dissociative electron attachment to gas-phase CHCl2I yielding H⁻ and CCl2I / CCSD(T)//ωB97X-D3(BJ) (remark: not checked against measurements) / thermochemical threshold energy at 0 K: 3.20 eV
the gas-phase dissociative electron attachment e⁻ + PBr3 → PBr2⁻ + Br / CCSD(T)//ωB97X-D3(BJ) (remark: not checked against measurements) / thermochemical threshold energy at 0 K: 0.64 eV
dissociative electron attachment to gas-phase Hf(O)H2 yielding O⁻ and HfH2 / CCSD(T)//ωB97X-D3(BJ) (remark: not checked against measurements) / thermochemical threshold energy at 0 K: 6.52 eV
reaction CHFCl2(g) + e⁻ → CFCl2⁺(g) + H⁻(g) + e⁻ / PBE0-D3(BJ)//ωB97X-D3(BJ) (remark: not checked against measurements) / thermochemical threshold energy at 0 K: 11.57 eV
gas-phase dissociative ionization e⁻ + PhNHMe → Ph⁺ + NHMe + 2 e⁻, parent molecule: N-methylaniline / ωB97M-V//ωB97X-D3(BJ) / thermochemical threshold energy at 0 K: 12.38 eV
gas-phase dissociative electron attachment e⁻ + SeCl(OMe) → Se(OMe)⁻ + Cl / ωB97M-V//ωB97X-D3(BJ) (remark: not checked against measurements) / thermochemical threshold energy at 0 K: 0.83 eV
gas-phase dissociative ionization e⁻ + Ta(NEt)Br3 → Ta(NEt)Br2⁺ + Br + 2 e⁻ / r2SCAN-D4//ωB97X-D3(BJ) (remark: not checked against measurements) / thermochemical threshold energy at 0 K: 11.89 eV
O⁺ fragment ion production via e⁻ + LaOCl → LaCl + O⁺ + 2e⁻ in the gas phase / r2SCAN-D4//ωB97X-D3(BJ) (remark: not checked against measurements; a ground state's spin is unsure) / thermochemical threshold energy at 0 K: 21.33 eV